DFT results

gas-phase dissociative electron attachment e⁻ + SH(OMe) → SH + OCH3⁻
functional: CCSD(T)//ωB97X-D3(BJ)
remark: not checked against measurements
minimum energy thermochemically required for the reaction at 0 K: 0.99 eV

dissociative electron attachment to gas-phase ZnCl(OCH$_2$CF$_3$) yielding Cl⁻ and Zn(OCH$_2$CF$_3$)
functional: ωB97M-V//ωB97X-D3(BJ)
remark: not checked against measurements
minimum energy thermochemically required for the reaction at 0 K: 0.89 eV

gas-phase dissociative electron attachment e⁻ + B(O)Me → BO + CH3⁻
functional: CCSD(T)//ωB97X-D3(BJ)
remark: not checked against measurements
minimum energy thermochemically required for the reaction at 0 K: 4.77 eV

process SOI$_2$(g) + e⁻ → SOI(g) + I⁺(g) + 2e⁻
functional: r²SCAN-D4//ωB97X-D3(BJ)
remark: not checked against measurements
minimum energy thermochemically required for the reaction at 0 K: 11.49 eV

gas-phase dissociative ionization e⁻ + HfCl4(OMe2) → HfCl3(OMe2) + Cl⁺ + 2 e⁻
functional: PBE0-D3(BJ)//ωB97X-D3(BJ)
remark: not checked against measurements
minimum energy thermochemically required for the reaction at 0 K: 18.04 eV

gas-phase dissociative ionization e⁻ + HfMe(NMe2) → HfMe⁺ + NMe2 + 2 e⁻
functional: ωB97M-V//ωB97X-D3(BJ)
remark: not checked against measurements; the spin-orbit correction may lower a closed shell slightly too much; spin-contaminated
minimum energy thermochemically required for the reaction at 0 K: 10.30 eV

the gas-phase ion-pair formation e⁻ + HCOF → FCO⁺ + H⁻ + e⁻
functional: PBE0-D3(BJ)//ωB97X-D3(BJ)
remark: not checked against measurements
minimum energy thermochemically required for the reaction at 0 K: 13.04 eV

gas-phase DEA channel NbO(OH)3 + e⁻ → NbO(OH)2⁻ + OH
functional: CCSD(T)//ωB97X-D3(BJ)
remark: not checked against measurements
minimum energy thermochemically required for the reaction at 0 K: 4.07 eV

gas-phase dissociative ionization e⁻ + In(CH2SiMe3)Cl2 → In(CH2SiMe3)Cl + Cl⁺ + 2 e⁻
functional: ωB97M-V//ωB97X-D3(BJ)
remark: not checked against measurements
minimum energy thermochemically required for the reaction at 0 K: 16.94 eV

gas-phase dissociative electron attachment e⁻ + BCl2(StBu) → BCl(StBu) + Cl⁻
functional: ωB97M-V//ωB97X-D3(BJ)
remark: not checked against measurements
minimum energy thermochemically required for the reaction at 0 K: 1.43 eV

the gas-phase dissociative ionization e⁻ + MoCp(allyl)(CO) → MoCp(CO) + allyl⁺ + 2 e⁻
functional: r²SCAN-D4//ωB97X-D3(BJ)
remark: not checked against measurements; a ground state's spin is unsure
minimum energy thermochemically required for the reaction at 0 K: 11.55 eV

the gas-phase dissociative ionization e⁻ + MoF6 → MoF5 + F⁺ + 2 e⁻
functional: ωB97M-V//ωB97X-D3(BJ)
remark: not checked against measurements
minimum energy thermochemically required for the reaction at 0 K: 20.97 eV

electron-impact ion-pair formation from gas-phase OsI3 giving OsI2⁺ and I⁻
functional: PBE0-D3(BJ)//ωB97X-D3(BJ)
remark: not checked against measurements
minimum energy thermochemically required for the reaction at 0 K: 7.69 eV

process HfCl(NH$_2$)$_2$(g) + e⁻ → Hf(NH$_2$)$_2$(g) + Cl⁺(g) + 2e⁻
functional: ωB97M-V//ωB97X-D3(BJ)
remark: not checked against measurements; the spin-orbit correction may lower a closed shell slightly too much
minimum energy thermochemically required for the reaction at 0 K: 18.14 eV

gas-phase dissociative electron attachment e⁻ + HfCpH → HfCp⁻ + H
functional: ωB97M-V//ωB97X-D3(BJ)
remark: not checked against measurements; a ground state's spin is unsure; spin-contaminated; a structure keeps a stray imaginary mode
minimum energy thermochemically required for the reaction at 0 K: 2.87 eV

reaction PtCl2(CO)(g) + e⁻ → PtCl(CO)⁺(g) + Cl(g) + 2e⁻
functional: r²SCAN-D4//ωB97X-D3(BJ)
remark: not checked against measurements
minimum energy thermochemically required for the reaction at 0 K: 12.61 eV

gas-phase electron-impact dissociative ionization e + AlO(OH) → Al(OH)⁺ + O + 2e
functional: PBE0-D3(BJ)//ωB97X-D3(BJ)
remark: not checked against measurements
minimum energy thermochemically required for the reaction at 0 K: 13.05 eV

gas-phase electron-impact dissociative ionization e + SbFCl → SbF⁺ + Cl + 2e
functional: CCSD(T)//ωB97X-D3(BJ)
remark: not checked against measurements
minimum energy thermochemically required for the reaction at 0 K: 11.86 eV

the gas-phase dissociative ionization e⁻ + 4-FC6H4NH2 → C6H4F (SMILES Fc1cc[c]cc1) + NH2⁺ + 2 e⁻, parent molecule: 4-fluoroaniline
functional: B2GP-PLYP-D3(BJ)//ωB97X-D3(BJ)
remark: this method's mean absolute error is over its lab check's limit
minimum energy thermochemically required for the reaction at 0 K: 15.49 eV

gas-phase dissociative electron attachment e⁻ + ScCl3(NCMe) → ScCl3⁻ + MeCN, NCMe: acetonitrile
functional: B2GP-PLYP-D3(BJ)//ωB97X-D3(BJ)
remark: not checked against measurements
minimum energy thermochemically required for the reaction at 0 K: -0.32 eV

reaction GeH$_3$(CH=CH2)(g) + e⁻ → GeH$_3$(g) + C$_2$H$_3$⁻(g)
functional: PBE0-D3(BJ)//ωB97X-D3(BJ)
remark: not checked against measurements
minimum energy thermochemically required for the reaction at 0 K: 3.02 eV

H⁻ + SnH$_2$(SiH$_3$)⁺ ion-pair channel of gas-phase SnH$_3$(SiH$_3$) under electron impact
functional: r²SCAN-D4//ωB97X-D3(BJ)
remark: not checked against measurements
minimum energy thermochemically required for the reaction at 0 K: 9.66 eV

the gas-phase dissociative ionization e⁻ + Pt(CO)2(PH3) → Pt(CO)(PH3) + CO⁺ + 2 e⁻
functional: B2GP-PLYP-D3(BJ)//ωB97X-D3(BJ)
remark: not checked against measurements
minimum energy thermochemically required for the reaction at 0 K: 15.08 eV

gas-phase dissociative ionization e⁻ + GeH2(PMe3) → GeH2 + PMe3⁺ + 2 e⁻
functional: B2GP-PLYP-D3(BJ)//ωB97X-D3(BJ)
remark: not checked against measurements
minimum energy thermochemically required for the reaction at 0 K: 9.22 eV

SiH⁻ formation through loss of neutral NH$_2$ in DEA to gaseous SiH(NH$_2$)
functional: ωB97M-V//ωB97X-D3(BJ)
remark: not checked against measurements
minimum energy thermochemically required for the reaction at 0 K: 3.45 eV

dissociative electron attachment to gas-phase S$_3$ yielding S⁻ and S$_2$, parent molecule: trisulfur
functional: ωB97M-V//ωB97X-D3(BJ)
remark: not checked against measurements
minimum energy thermochemically required for the reaction at 0 K: 0.39 eV

gas-phase electron-impact dissociative ionization ZrH$_3$(SH) + e⁻ → SH⁺ + ZrH$_3$ + 2e⁻
functional: PBE0-D3(BJ)//ωB97X-D3(BJ)
remark: not checked against measurements
minimum energy thermochemically required for the reaction at 0 K: 14.34 eV

the gas-phase dissociative electron attachment e⁻ + MoCpF → MoCp⁻ + F
functional: PBE0-D3(BJ)//ωB97X-D3(BJ)
remark: not checked against measurements
minimum energy thermochemically required for the reaction at 0 K: 5.41 eV

dissociative electron attachment to gas-phase PHCl yielding H⁻ and PCl
functional: CCSD(T)//ωB97X-D3(BJ)
remark: not checked against measurements
minimum energy thermochemically required for the reaction at 0 K: 2.30 eV

gas-phase electron-impact dissociative ionization e + SnClBr → SnBr⁺ + Cl + 2e
functional: PBE0-D3(BJ)//ωB97X-D3(BJ)
remark: not checked against measurements
minimum energy thermochemically required for the reaction at 0 K: 10.99 eV

gas-phase dissociative electron attachment e⁻ + InH2(SMe) → InH(SMe)⁻ + H
functional: B2GP-PLYP-D3(BJ)//ωB97X-D3(BJ)
remark: not checked against measurements
minimum energy thermochemically required for the reaction at 0 K: 0.96 eV

the gas-phase dissociative electron attachment e⁻ + GeF2Cl → GeF2 + Cl⁻
functional: ωB97M-V//ωB97X-D3(BJ)
remark: not checked against measurements
minimum energy thermochemically required for the reaction at 0 K: -2.03 eV